Q: What does r2SCAN give for Pt substituting for Ni in HfNi2As2 (space group P-3m1) (1 in 12)?
A: The substitution energy E_sub is 0.25 eV.

Task: estimate the r2SCAN result for Pb substituting for In (site 2 of 2) in Mg5In4Ga (space group P4/mmm) (1 in 16) (remark: doubtful).
Answer: substitution energy E_sub 0.17 eV

Task: estimate the r2SCAN result for Cl_S in MgHgS2 (magnesium mercury sulfide) (space group I-42d, No. 122) (1 in 16).
Answer: substitution energy E_sub 0.18 eV

Task: estimate the vdW-DF3-opt2 result for Pb_Bi (site 1 of 2) in Ca8Bi5S (calcium bismuth sulfide) (space group I-4, No. 82) (1 in 10) (remark: doubtful: it includes the strain energy of another functional's geometry).
Answer: substitution energy E_sub 1.18 eV

Q: What does PBEsol give for Si_Sb in NaBeSb (sodium beryllium antimonide) (space group P6_3/mmc, No. 194) (1 in 8) (remark: doubtful)?
A: The substitution energy E_sub is 1.46 eV.

Task: estimate the PBEsol result for In_Sn in K2TiSnO6 (potassium titanium tin oxide) (space group P4mm, No. 99) (1 in 4).
Answer: substitution energy E_sub 2.36 eV

Task: estimate the PET-OMAD-S (machine-learned potential) result for La substituting for Ba in BaRh3Ge2 (space group P6/mmm) (1 in 6).
Answer: substitution energy E_sub -1.21 eV

Q: What does PBEsol give for N_O (4-fold site) in bilayer nickelate La326 (1 in 18) (remark: doubtful)?
A: The substitution energy E_sub is 5.51 eV.

Q: What does MS-PBEl give for N_O (site 8 of 9) in Al2O3 (alumina) (space group Pm, No. 6) (1 in 18) (remark: doubtful: it includes the strain energy of another functional's geometry)?
A: The substitution energy E_sub is 5.08 eV.

Q: What does PBEsol give for Bi_Nb in Sc3NbO (scandium niobium oxide) (space group R-3m, No. 166) (1 in 7)?
A: The substitution energy E_sub is -2.81 eV.

Task: estimate the LAK result for Hf_Y in YIr2Si2 (yttrium iridium silicide) (space group Cmme, No. 67) (1 in 6) (remark: doubtful: it includes the strain energy of another functional's geometry).
Answer: substitution energy E_sub 1.09 eV

Task: estimate the PBEsol+D3(BJ) result for C_P (next to 1 Al and 3 Ga) in Ga7AlN6P2 (space group Cm, No. 8) (1 in 4) (remark: doubtful: it includes the strain energy of another functional's geometry).
Answer: substitution energy E_sub 0.93 eV